DFT results

Compound, Functional, Breaking Ru-F bond distance at the TS [angstrom], Fluorine-aluminum distance in the activated complex (bond being formed) [angstrom], "Rigid-slab imaginary frequency at the first-order saddle point, given as a positive number [cm⁻¹]", net Bader charge of the adsorbate at the transition state [e], ΔE_ZPE‡ for the forward reaction [eV]
the reaction RuF5* + AlCl2* → RuF4* + AlCl2F* on Al/Ru-terminated RuAl(110), rev-vdW-DF2, 2.14, 3.42, 85, -1.54, 0.00